First-principles data

Calculations on CuInGeS4 (No. 82) with DD-RSH-CAM yield a calculated smallest direct gap of 2.896 eV.
With PET-OMAD-S (machine-learned potential), we obtain for ScZrBi (No. 139) a lowest optical phonon at the zone centre (negative if imaginary) of 66.91 cm⁻¹.